rev-vdW-DF2 on r2SCAN+rVV10 geometries gives the reaction Si-H + HBr → Si-Br + H2 of one molecule with one Si-H bond in hydrogenated amorphous silicon, with 10% H (modelled as H12Si108) (at one 1.5 Å bond picked as typical, with the attacked Si bonded to H at 1.50, Si at 2.38, Si at 2.39 and Si at 2.41 Å, and the leaving H to 1 Si) (remark: not checked against measurements; a learned potential made the glass; some cells of the glass have a lower form) an energy of the molecule beside the bond before it reacts (relative to the free gas and the empty glass) of 1.06 eV.
r2SCAN on r2SCAN+rVV10 geometries gives the reaction Si-O + H2S → Si-SH + H-O of one molecule with one Si-O bond in OSG (SiCOH) with one methyl group per Si atom (modeled as Si22C22O33H66) (attack on Si bonded to 3 O and 1 C, cleaving one typical 1.62 Å bond to O that bridges 2 Si at 148°) (remark: not checked against measurements; the glass is a bond-switching model) an energy of the molecule beside the bond before it reacts (relative to the free gas and the empty glass) of -0.15 eV.
r2SCAN+rVV10 predicts that the reaction Si-O + H2 → Si-H + H-O of one molecule with one Si-O bond in densified amorphous SiO2 (at one 1.65 Å bond picked for a low product, with the attacked Si bonded to 4 O, and the leaving O to 2 Si at an angle of 124° to the bond) (remark: not checked against measurements; the glass is a bond-switching model) has an energy of the molecule beside the bond before it reacts (relative to the free gas and the empty glass) of 0.18 eV.
r2SCAN on r2SCAN+rVV10 geometries gives the reaction Al-O + H2 → Al-H + H-O of one molecule with one Al-O bond in LaAlO3 with an amorphous structure (single typical site, bond length 1.81 Å, target Al coordination: 5 O, leaving O coordination: 2 Al and 1 La, angles to the bond at O: 114°, 125°) (remark: not checked against measurements; a learned potential made the glass; other bonds change too; the search is unsure in glasses with a metal) an energy of the molecule beside the bond before it reacts (relative to the free gas and the empty glass) of 1.01 eV.
r2SCAN+rVV10 predicts that the reaction Ge-Ge + HF → Ge-F + H-Ge of one molecule with one Ge-Ge bond in GeSe with an amorphous structure (at one 2.5 Å bond picked for a low product, with the attacked Ge bonded to 3 Se and 1 Ge, and the leaving Ge to 4 Ge at angles of 82°, 107° and 112° to the bond) (remark: not checked against measurements; a learned potential made the glass) has an energy of the molecule beside the bond before it reacts (relative to the free gas and the empty glass) of 0.05 eV.
r2SCAN+rVV10 gives the reaction In-O + H2 → In-H + H-O of one molecule with one In-O bond in In2O3 with an amorphous structure (one 2.13 Å bond, chosen for its low-lying saddle point, between the attacked In (bonded to 5 O) and the leaving O (bonded to 4 In, at 102°, 112° and 141° to the bond)) (remark: not checked against measurements; a learned potential made the glass; other bonds change too; the search is unsure in glasses with a metal; includes a lasting rearrangement of the glass) an energy of the molecule beside the bond before it reacts (relative to the free gas and the empty glass) of 0.83 eV.
r2SCAN+rVV10 gives the reaction Zn-O + H2 → Zn-H + H-O of one molecule with one Zn-O bond in ZnSnO3 with an amorphous structure (one representative 2.07 Å bond forming angles of 80°, 109° and 125° at O, with 4 O ligands on the attacked Zn and 3 Zn and 1 Sn on the leaving O) (remark: not checked against measurements; a learned potential made the glass; other bonds change too; the search is unsure in glasses with a metal; the energy may include a settling of the glass) an energy of the molecule beside the bond before it reacts (relative to the free gas and the empty glass) of 0.59 eV.
r2SCAN on r2SCAN+rVV10 geometries predicts that the reaction Mg-O + HF → Mg-F + H-O of one molecule with one Mg-O bond in MgAl2O4 with an amorphous structure (a single bond of length 2.01 Å selected for low TS energy, target Mg bound to 5 O, departing O bound to 2 Al plus 1 Mg at 98° and 151° from the bond) (remark: not checked against measurements; a learned potential made the glass; other bonds change too; the search is unsure in glasses with a metal) has an energy of the molecule beside the bond before it reacts (relative to the free gas and the empty glass) of -0.43 eV.
rev-vdW-DF2 on r2SCAN+rVV10 geometries gives the reaction Si-O + HBr → Si-Br + H-O of one molecule with one Si-O bond in a-SiOC (9 at.% C, H-free, Si42C10O64 supercell) (a single 1.65 Å bond, picked for its low TS energy, between the attacked Si (bound to 3 O, 1 C) and the leaving O (bound to 2 Si, bond angle 92°)) (remark: not checked against measurements; the glass is a bond-switching model) an energy of the molecule beside the bond before it reacts (relative to the free gas and the empty glass) of -0.50 eV.
rev-vdW-DF2 on r2SCAN+rVV10 geometries gives the reaction W-O + NH3 → W-NH2 + H-O of one molecule with one W-O bond in WO3 with an amorphous structure (W–O bond length 1.7 Å (typical site), attacked W coordination 5 O, leaving O coordination 1 W) (remark: not checked against measurements; a learned potential made the glass; its cells are open ones, with large voids; the search is unsure in glasses with a metal) an energy of the molecule beside the bond before it reacts (relative to the free gas and the empty glass) of -1.17 eV.
PBE0-D3(BJ) on r2SCAN+rVV10 geometries predicts that the reaction Ga-O + CH3OH → Ga-OCH3 + H-O of one molecule with one Ga-O bond in InGaZnO4 with an amorphous structure (for one 1.84 Å Ga–O bond chosen for its low-energy transition state, attacked Ga coordinated by 4 O, leaving O by 3 Ga, Ga–O–Ga angles 114° and 152° to that bond) (remark: not checked against measurements; a learned potential made the glass; the search is unsure in glasses with a metal) has an energy of the molecule beside the bond before it reacts (relative to the free gas and the empty glass) of 0.48 eV.
rev-vdW-DF2 on r2SCAN+rVV10 geometries gives the reaction La-O + CH3OH → La-OCH3 + H-O of one molecule with one La-O bond in La2Si2O7 with an amorphous structure (a single bond of length 2.36 Å selected for low TS energy, target La bound to 6 O, departing O bound to 1 Si plus 2 La at 101° and 165° from the bond) (remark: not checked against measurements; a learned potential made the glass; other bonds change too; the search is unsure in glasses with a metal) an energy of the molecule beside the bond before it reacts (relative to the free gas and the empty glass) of -0.82 eV.
PBE0-D3(BJ) on r2SCAN+rVV10 geometries gives the reaction Si-O + NH3 → Si-NH2 + H-O of one molecule with one Si-O bond in Zn2SiO4 with an amorphous structure (single typical site, bond length 1.61 Å, target Si coordination: 4 O, leaving O coordination: 1 Si and 2 Zn, angles to the bond at O: 108°, 143°) (remark: not checked against measurements; a learned potential made the glass; other bonds change too; the search is unsure in glasses with a metal) an energy of the molecule beside the bond before it reacts (relative to the free gas and the empty glass) of 0.16 eV.
PBE0-D3(BJ) on r2SCAN+rVV10 geometries predicts that the reaction Si-N + HCl → Si-Cl + H-N of one molecule with one Si-N bond in Hf2Si2O5N2 with an amorphous structure (one 1.75 Å Si-N bond singled out for a low TS, attacked Si center bearing 2 O and 2 N, outgoing N attached to 3 Si with its other bonds 110° and 120° from the one that breaks) (remark: not checked against measurements; a learned potential made the glass; other bonds change too; the search is unsure in glasses with a metal) has an energy of the molecule beside the bond before it reacts (relative to the free gas and the empty glass) of 0.82 eV.
PBE0-D3(BJ) on r2SCAN+rVV10 geometries gives the reaction P-O + HBr → P-Br + H-O of one molecule with one P-O bond in amorphous Si28B6P4O75 (BPSG, 3 B : 2 P : 14 Si) (one representative bond, r = 1.56 Å, attacked atom P (neighbors O ×4), leaving atom O (neighbors P ×1, Si ×1, bond angle 143°)) (remark: not checked against measurements; the glass is a bond-switching model; includes a lasting rearrangement of the glass) an energy of the molecule beside the bond before it reacts (relative to the free gas and the empty glass) of -0.44 eV.
r2SCAN on r2SCAN+rVV10 geometries gives the reaction Si-C + H2S → Si-SH + H-C of one molecule with one Si-C bond in bridged organosilica glass (SiCOH) with 25% CH2 and 75% O bridges (simulated as Si32C16O48H32) (one site picked for a low-lying TS, d(Si–C) = 1.85 Å, attacked Si bound to 2 O + 2 C, leaving C to 2 H + 2 Si, ∠Si–C–X = 106°, 111°, 114°) (remark: not checked against measurements; the glass is a bond-switching model) an energy of the molecule beside the bond before it reacts (relative to the free gas and the empty glass) of -0.30 eV.
r2SCAN+rVV10 predicts that the reaction Si-O + CH3OH → Si-OCH3 + H-O of one molecule with one Si-O bond in organosilicate glass (SiCOH) with one methyl group to three Si (modelled as Si30C10O55H30) (at one 1.62 Å bond picked for a low transition state, with the attacked Si bonded to 4 O, and the leaving O to 2 Si at an angle of 122° to the bond) (remark: not checked against measurements; the glass is a bond-switching model) has an energy of the molecule beside the bond before it reacts (relative to the free gas and the empty glass) of -0.59 eV.
rev-vdW-DF2 on r2SCAN+rVV10 geometries gives the reaction Si-C + CH3OH → Si-OCH3 + H-C of one molecule with one Si-C bond in Si40O40N18C10H14 model of amorphous SiOCN with 11 at.% hydrogen (at a representative 1.88 Å Si–C bond, attacked Si coordinated by 2 O, 1 N and 1 C, leaving C by 2 H and 2 Si at 106°, 106° and 129° to the bond) (remark: not checked against measurements; the glass is a bond-switching model) an energy of the molecule beside the bond before it reacts (relative to the free gas and the empty glass) of 0.14 eV.
r2SCAN+rVV10 gives the reaction Si-OH + CH3OH → Si-OCH3 + H2O of one molecule with one Si-OH bond in amorphous SiO2 with one OH group per six Si atoms (Si36O75H6 model) (single typical site, bond length 1.61 Å, target Si coordination: 4 O, leaving O coordination: 1 H and 1 Si, angle to the bond at O: 127°) (remark: not checked against measurements; the glass is a bond-switching model) an energy of the molecule beside the bond before it reacts (relative to the free gas and the empty glass) of -0.55 eV.